Calculated properties

We ran r²SCAN+rVV10 with HSE06 band edges on PtS2(0001) (P-3m1)/InSe(0001) (P-6m2) and found that its VBO (PtS2 − InSe) is -0.22 eV and its CBO (PtS2 − InSe) is -0.12 eV.
When Fm-3m Co2MnAl(110) on I-42d ZnSnP2(110) is calculated with r²SCAN+rVV10 with HSE06 band edges (remark: this method failed a lab check: a barrier's change between two metals on one substrate), the n-SBH is 0.71 eV and the p-SBH is 1.00 eV.
When amorphous Si0.8Al0.2O1.9 in contact with Si is calculated with r²SCAN with hybrid band edges (remark: a learned potential made the glass; this method failed its lab check), the CBO (Si0.8Al0.2O1.9 − Si) is 2.781 eV and the VBO (Si − Si0.8Al0.2O1.9) is 5.078 eV.
We ran r²SCAN+rVV10 on Pm-3m BaMoO3(110) on Pca21 ZrO2(110) (remark: this method failed a lab check: work of separation) and found that its work of separation per unit area is 2.03 J m⁻².